Simulation summary

* PtAg2Br6 (space group R-3): r2SCAN+rVV10 net magnetization 0.00 μB per atom